Computed values

We ran r2SCAN on CoNi3Zn (#11) and found that its volume is 11.0 Å³ per atom.

We ran r2SCAN on Li5AsS4Br2 (#38) and found that its volume is 20.5 Å³ per atom.

When RbEuGeS4 (#4) is calculated with r²SCAN+rVV10, the volume is 26.7 Å³ per atom.

When Ba2Ta5O9 (#123) is calculated with r2SCAN, the volume is 13.3 Å³ per atom.

When ScPd4Ga2Al (#166) is calculated with r2SCAN, the volume is 15.2 Å³ per atom.

When Sc3TaRh12 (P4/mmm) is calculated with r2SCAN, the volume is 14.7 Å³ per atom.

When Mg2Zn5Ga3 (#72) is calculated with r2SCAN, the volume is 17.1 Å³ per atom.

When Cs2PbSe2S (#12) is calculated with r²SCAN+rVV10, the volume is 39.0 Å³ per atom.

We ran r2SCAN on ZrNi9Sb2 (#123) and found that its volume is 12.7 Å³ per atom.

When W8Fe (#139) is calculated with r2SCAN, the volume is 15.5 Å³ per atom.

We ran r2SCAN on La3Co4Al4 (#217) and found that its volume is 19.3 Å³ per atom.

When La2Pt6GaB (#107) is calculated with r2SCAN, the volume is 18.3 Å³ per atom.